First-principles data

According to r2SCAN+rVV10, the reaction Si2H6(g) → SiH3* + SiH3* (dissociative adsorption; SiH3 goes to the Si atom and SiH3 to the Ge atom) at two neighbouring rebonded atoms at a step's foot (bare Si and bare Ge) on otherwise H-covered Si(001)-2×1 with rebonded SB steps (4.73 nm² cell) has a d(Si–Si) at the TS (bond formed) of 2.82 Å, a R(Si-Ge) in the transition-state geometry, new bond of 3.14 Å, a d(Si–Si) at the TS (bond cleaved) of 2.40 Å and a lower bound on the magnitude of the imaginary frequency at the transition state of 99 cm⁻¹.

At the r2SCAN-D4/SMD//B3LYP-D4 with no outer waters level, the aqueous conversion of [Fe(C6H5O3)(H2O)4]²⁺ (octahedral, sextet, ligand bound by 1 carbonyl O and 1 phenolic O) to [Fe(C6H6O3)(OH)(H2O)4]²⁺ (octahedral, sextet, ligand bound by 1 phenolic O, protonated at carbonyl O) (balanced by liquid water; ligand, in any protonation state: maltolate) (remark: not checked against measurements) shows a standard Gibbs energy change (ΔG°, 25 °C) of 25.8 kJ mol⁻¹.

According to r²SCAN, an O atom (bonded to 2 In and 2 Ga; 2.91 Å from the defect) at an O vacancy holding one H (charge +1; as H on metal; the missing O was bonded to 2 In and 2 Ga; nearest metals Ga at 1.8 Å, Ga at 2.2 Å, In at 2.3 Å, In at 2.7 Å and Ga at 3.5 Å) in a-InGaO (In:Ga = 1:2) (remark: not checked against measurements; a learned potential made the glass; includes a lasting rearrangement of the glass; without the cell's charged background, about 0.2 eV higher per unit of positive charge; with the core hole its sign may differ) has an initial-state ΔBE(O 1s) vs. the O mean in the defect-free film of 0.13 eV and an initial-state chemical shift of the O 1s XPS binding energy from the same atom's defect-free value of -0.04 eV.

According to RPBE ΔSCF on r2SCAN+rVV10 geometries, a surface Cu atom (bonded to 9 Cu, and to C of the adsorbate; level with the adsorbate-free surface's top heavy atom) beside the adsorbed product of the step aniline → NHPh* + H* (aniline dissociates at a bond to H) on Cu(111) (clean surface) (at a coverage of 1.14/nm²) (remark: its lab check passed, but had no case like this; the product may have lower forms) has a Cu 2p3/2 binding energy (referenced to the Fermi level, calibrated to one measured line) of 932.71 eV and a ΔEB(Cu 2p3/2) relative to the substrate line of -0.11 eV.

According to r²SCAN, cleavage along the (11-20) plane of WC (space group P-6m2, hexagonal) (WC-type crystal, split between atomic layers separated by 1.46 Å, exposing tungsten and carbon on each side) (remark: r2SCAN probably overstates the clean faces' magnetism) has a tensile stress across the cleavage plane when rigidly opened by 1.05 Å of 50.3 GPa, a tensile stress across the cleavage plane when rigidly opened by 1.4 Å of 30.0 GPa, a tensile stress across the cleavage plane when rigidly opened by 1.9 Å of 12.4 GPa, a tensile stress across the cleavage plane when rigidly opened by 2.6 Å of 4.70 GPa and a tensile stress across the cleavage plane when rigidly opened by 3.6 Å of 1.42 GPa.

At the r²SCAN level, polar orthorhombic ZrO2 (space group Pca2₁) (stress-free, uniform polarization reversal through the tetragonal structure) shows a spontaneous polarization Ps (half the switched charge along c) of 51.7 μC/cm².

At the scalar-relativistic r2SCAN level, a free pair of neutral aluminum and potassium atoms (classical trajectories on the repulsive branch of the lowest potential curve found, at the stated c.m. energy) (remark: not checked against measurements) shows a diffusion cross section at 100 eV of 3.36 Å², a diffusion cross section at 300 eV of 1.72 Å², a diffusion cross section at 1000 eV of 0.749 Å² and a diffusion cross section at 3000 eV of 0.315 Å².

According to optB88-vdW//rev-vdW-DF2, the reaction Ru(CH3)(Cp)* → Ru(CH3)* + (Cp)* on Ru(0001) (remark: the same calculation in rev-vdW-DF2 missed its lab check; DFT didn't follow the whole path) has a forward activation barrier from the adsorbed reactant of 0.36 eV.